Compound & Symmetry & Method & Formation energy [eV/atom] & measured \\
\hline
ordered CdTe0.25Se0.75 & I-42m, No. 121 & DFT-HSE06 & -0.7 & - \\
Ti8C2N5 & P41212, No. 92 & DFT-r2SCAN & -1.7 & - \\
beta-GaSe & P63/mmc & vdW-DF-cx & -0.5 & GaSe (phase not stated): formation enthalpy -145 kJ/mol (single crystal, 298.15 K, combustion and synthesis calorimetry) \\
Tl2ReO5 & P321 & DFT-r2SCAN & -1.4 & - \\
NdNiBN & P4/nmm, No. 129 & r2SCAN+rVV10 & -1.1 & - \\
CaB5C2N2H3 & Cm, No. 8 & DFT-HSE06 & -0.6 & - \\
Th2Ir2Pt4Ga & C2/m, No. 12 & DFT-r2SCAN & -1.0 & - \\
Pa3Zr2N5 & R-3m & DFT-r2SCAN & -1.8 & - \\